According to HSE06@PBE, Zn$_{2}$CdGa$_{2}$GeO$_{8}$ [Cm] (-1.5% [010] uniaxial strain, lateral dimensions fixed) has a calculated band gap E$_{g}$ of 2.29 eV.
According to r²SCAN, ordered RbO$_{3}$I$_{0.5}$Br$_{0.5}$ [R3m] (under biaxial strain of +1.5% in the (10$\bar{1}$0) plane, other dimensions fixed) has an average nearest-neighbour interatomic distance of 2.006 Å, a shortest I–neighbor distance in the first coordination shell of 1.809 Å and a first-shell I bond distance (max.) of 1.809 Å.
According to PET-OMat-S (machine-learned potential), Cd3HgZn2S6 [Cm] (remark: without LO-TO splitting) has an ω$_{max}$(Γ) of 297 cm^-1.
According to PBE+U, Zn3Mn4O6F6 [I-43m] has an a-axis lattice constant of 8.206 Å.
At the PBE level, MgNi2O4 [Fd-3m] shows an atomic volume of 10.2 Å³ per atom.
According to GW (G0W0 from PBE), Ge$_{2}$Si [I$\bar{4}$m2] has a calculated band gap E$_{g}$ of 0.91 eV.
At the r²SCAN level, CsN2 [I4/mmm] (on the lattice of CsO2) shows a lowest zone-centre optic mode frequency (negative when imaginary) of 205.4 cm^-1.
According to r2SCAN+D3(BJ), ordered AlP$_{0.5}$Sb$_{0.5}$ [R3m] has a calculated min. direct gap of 0.867 eV.
At the r²SCAN level, Sc$_{2}$AlN$_{3}$ [Immm] shows an E$_{f}$ of -1.86 eV/atom.
At the MS2 level, NaLiClBr [R3m] shows a calculated band gap E$_{g}$ of 5.24 eV.
According to PBEsol, BaNb$_{2}$Bi$_{2}$O$_{11}$ [R$\bar{3}$m] has a conduction-band effective mass of 0.34 m0.
At the PBEsol level, half-Heusler ZrCoBi (-0.75% uniaxial deformation along [110]) shows a crystal density of 10.34 g cm⁻³, an average nearest-neighbour interatomic distance of 2.647 Å, a shortest Bi–neighbor distance in the first coordination shell of 2.651 Å, a first-shell Bi bond distance (max.) of 2.661 Å and an average transverse strain of 0.227 %.
At the LAK level, β-SnSe [Cmcm] (-0.75% biaxial strain in the (010) plane) shows a direction-averaged hole mass m$_{h}$ (harmonic mean) of 0.116 m0. Experiment gives unstrained SnSe (orthorhombic, Pnma) a hole mass of 0.15 m_e (density-of-states).
At the PET-OMat-S (machine-learned potential) level, ordered InP$_{0.5}$As$_{0.5}$ [P$\bar{4}$m2] (+1.5% equibiaxial strain in (001)) shows a total energy per atom referenced to zero strain of 2.896 meV/atom and a mean biaxial stress (tension positive) of 1.086 GPa.
According to LAK, Ca$_{2}$GeO$_{4}$ [P2$_{1}$/c] (remark: doubtful: it includes the strain energy of another functional's geometry) has an E$_{f}$ of -2.80 eV/atom.
At the PET-OMat-S (machine-learned potential) level, Ga$_{3}$P$_{2}$As [Imm2] shows a G$_{Hill}$ of 45.49 GPa and a Young's modulus E in the Hill approximation of 112.1 GPa.
According to PET-OMat-S (machine-learned potential), WHf$_{3}$O$_{8}$ [P2/m] has an atomic volume of 12.6 Å³ per atom.
At the PET-OMat-S (machine-learned potential) level, SiGe [P3m1] shows an atomic volume of 22.0 Å³ per atom.
At the PBEsol level, Hf$_{3}$Cr$_{2}$Al$_{3}$ [P6$_{3}$/mcm] shows an E$_{f}$ of -0.20 eV/atom.
At the PBE level, Lu$_{3}$Cr$_{2}$Si$_{3}$ [Cmcm] shows an a-axis lattice constant of 4.101 Å, a cell length b of 10.70 Å and a c-axis length of 13.47 Å.
At the LDA level, Ba$_{2}$CaPb$_{3}$O$_{9}$ [P$\bar{3}$m1] (remark: doubtful: it includes the strain energy of another functional's geometry) shows an E$_{f}$ of -1.98 eV/atom.
At the PBE level, Re$_{3}$Fe$_{3}$Ni$_{2}$ [Amm2] shows a magnetization M of 0.49 μB per atom.
According to PBEsol, Si$_{3}$CGe$_{2}$ [Cm] has an atomic volume of 17.1 Å³ per atom.
At the PET-OMat-S (machine-learned potential) level, YAl2 [Fd-3m] (remark: without LO-TO splitting) shows an ω$_{max}$(Γ) of 383 cm^-1.